DFT results

When yttrium substituting for hafnium in ordered Hf0.5Zr0.5O2 (space group Pc, #7) (polar orthorhombic phase, Hf and Zr in alternate (001) planes, charge 0, spin 1/2, about C1 symmetry, nucleus: Zr with 7 O at 2.03 to 2.29 Å, 2.29 Å from the atom with the most spin) is calculated with PBEsol on HSE06 geometries (remark: a lower, rearranged state exists; the defect's images may have set the spin's place; the isotropic part lacks core polarization), the axial hyperfine parameter b of ⁹¹Zr (defined by A∥ = a + 2b) is -0.71 MHz. When cadmium substituting for zirconium in monoclinic ZrO2 (space group P2_1/c, #14) (charge -1, spin 1/2, about C1 symmetry, nucleus: Zr with 7 O at 1.99 to 2.32 Å, 4.71 Å from the atom with the most spin) is calculated with PBEsol on HSE06 geometries (remark: this charge is never the stable one; the isotropic part lacks core polarization), the axial hyperfine parameter b of ⁹¹Zr (defined by A∥ = a + 2b) is -1.57 MHz. We ran PBEsol on HSE06 geometries on aluminum substituting for lanthanum adjacent to zirconium substituting for lanthanum in hexagonal La2O3 (space group P-3m1, #164) (charge 0, spin 1/2, about Cs symmetry, nucleus: Zr with 5 O at 2.05 to 2.34 Å and 1 Al at 3.12 Å, part of the defect and with the most spin) (remark: hardly checked against measurements for such a metal; this charge is never the stable one; the orbital term is left out, and may be large; the isotropic part lacks core polarization) and found that its axial hyperfine parameter b of ⁹¹Zr (defined by A∥ = a + 2b) is -6.18 MHz. When aluminum substituting for silicon adjacent to an oxygen-site vacancy in zircon (ZrSiO4) (charge 0, spin 1/2, about Cs symmetry, nucleus: Zr with 7 O at 2.09 to 2.23 Å, 3.07 Å from the atom with the most spin) is calculated with PBEsol on HSE06 geometries (remark: the isotropic part lacks core polarization), the axial hyperfine parameter b of ⁹¹Zr (defined by A∥ = a + 2b) is -6.79 MHz. When zirconium substituting for hafnium adjacent to an interstitial hydrogen atom in baddeleyite-type HfO2 (charge 0, spin 1/2, about C1 symmetry, nucleus: Zr with 7 O at 2.14 to 2.25 Å and 1 H at 2.34 Å, part of the defect and with the most spin) is calculated with r²SCAN on HSE06 geometries (remark: hardly checked against measurements for such a metal; this charge is never the stable one; the orbital term is left out, and may be large; the isotropic part lacks core polarization; in a test radical the isotropic part was over 25% off the all-electron value), the axial hyperfine parameter b of ⁹¹Zr (defined by A∥ = a + 2b) is -11.8 MHz. We ran DD-PBE0 on HSE06 geometries on zirconium substituting for aluminum adjacent to an interstitial hydrogen atom in w-AlN (charge -1, spin 1/2, about Cs symmetry, nucleus: Zr with 1 H at 1.85 Å and 5 N at 2.09 to 2.81 Å, part of the defect and with the most spin) (remark: hardly checked against measurements for such a metal; the orbital term is left out, and may be large; the isotropic part lacks core polarization) and found that its axial hyperfine parameter b of ⁹¹Zr (defined by A∥ = a + 2b) is -14.4 MHz. When hafnium substituting for aluminum adjacent to zirconium substituting for aluminum in α-Al2O3 (charge +1, spin 1/2, about C3 symmetry, nucleus: Zr with 6 O at 2.02 to 2.18 Å, part of the defect and with the most spin) is calculated with HSE (remark: hardly checked against measurements for such a metal; the orbital term is left out, and may be large; the isotropic part lacks core polarization), the axial hyperfine parameter b of ⁹¹Zr (defined by A∥ = a + 2b) is -11.1 MHz.